* monoclinic As2Se3 (P21/c), interstitial O: HSE06 (remark: the guest may have taken a host atom's site) distance between O and its nearest neighbor As in the +2 charge state 1.80 Å